Simulation summary

gallium selenate (#148) / r2SCAN+rVV10 / mean electron mass 0.52 electron masses
AlAsO4 (I41md) / r2SCAN+rVV10 / mean electron mass 0.36 electron masses
ZnGeN2 (P3m1) / r2SCAN, without spin-orbit coupling, over all directions / mean electron mass 0.18 electron masses
Li2ZnSiS4 (#7) / r2SCAN, without spin-orbit coupling, over all directions / mean electron mass 0.86 electron masses
YAgGe2Se4 (#42) / r2SCAN, without spin-orbit coupling, over all directions / mean electron mass 0.19 electron masses
BGSe (#7) / r2SCAN+rVV10, without spin-orbit coupling, over all directions / mean electron mass 0.24 electron masses
Al2Te2Se (#36), carriers: electrons / HSE06 with spin-orbit coupling where it matters, over all directions / mean electron mass 0.40 electron masses
Be6HgH12 (#148) / r2SCAN+rVV10 / mean electron mass 0.61 electron masses
K2Bi(BO3)(CO3) (R-3m) / r2SCAN+rVV10 / mean electron mass 0.60 electron masses
LiCa2Mg12Ni4AlO20 (P-1) / r2SCAN+U+rVV10, without spin-orbit coupling, over all directions / mean electron mass 2.96 electron masses
LuAlTe3 (#36), carriers: electrons / HSE06 with spin-orbit coupling where it matters, over all directions / mean electron mass 0.42 electron masses
Sr2Al(PO4)(OH)4 (#82) / HSE06 with spin-orbit coupling where it matters, over all directions / mean electron mass 0.47 electron masses